DFT results

We ran DFT-HSE06 on the (110) surface of Ca2Ti3O8 [C2/m] (10.4 Å thick) and found that its electron affinity is 2.37 eV.
We ran HISS on the (001) surface of aragonite calcium carbonate (15.9 Å thick) and found that its electron affinity is 0.59 eV.
When the (010) surface of BaCuSbSe3 [P21/m] (6.2 Å film) is calculated with DFT-PBEsol, the electron affinity is 3.39 eV.
We ran vdW-DF-C09 on a neutral Sn vacancy in a sheet of Sn2HfF8 (33-atom cell) and found that its electron affinity is 3.03 eV.
We ran HSE03 on the (110) surface of Ca3SnSe4 [P4/mmm] (14.7 Å thick) and found that its electron affinity is 2.97 eV.
When the (110) surface of Al3PAsSb [C222_1] (11.0 Å thick) is calculated with DFT-r2SCAN, the electron affinity is 4.08 eV.
When the (110) surface of BaCuAs [I4_1md] (9.4 Å thick) is calculated with HISS, the electron affinity is 2.53 eV.
When the (001) surface of RbMnO4 (rubidium permanganate) [Pnma] (7.6 Å thick) is calculated with optPBE-vdW, the electron affinity is 5.30 eV.
We ran HSEsol+SOC on the (010) surface of Cs2PdTe2 [Immm] (8.2 Å thick) and found that its electron affinity is 2.52 eV.
When the (100) surface of CsRbH2Cl4 [I422] (7.2 Å thick) is calculated with SG4, the electron affinity is 1.50 eV.
We ran HISS on the (100) surface of CdZn4S5 [Imm2] (7.7 Å film) and found that its electron affinity is 3.30 eV.
We ran DFT-r2SCAN on the (11-20) surface of Mg2Cd2S3Te [R3m] (6.3 Å thick) and found that its electron affinity is 3.56 eV.
We ran DFT-r2SCAN on the (11-20) surface of NbCuSe2 [P6_3mc] (8.8 Å thick) and found that its electron affinity is 4.39 eV.
When the (10-11) surface of Ge5Si [P-62m] (H-passivated thin film, t = 8.8 Å) is calculated with DFT-HSE06, the electron affinity is 3.02 eV.
We ran DFT-HSE06 on a film with its surfaces parallel to the (010) planes of Li2PbO3 (lithium metaplumbate) (t ≈ 14 Å, outermost Pb atoms replaced with Cr) (remark: doubtful: this k-mesh is coarse for a metal) and found that its electron affinity is 4.67 eV.
When the (10-10) surface of RbNiBr3 (rubidium nickel tribromide) [P6_3/mmc] (18.8 Å thick) is calculated with WC (remark: not the ground state), the electron affinity is 3.86 eV.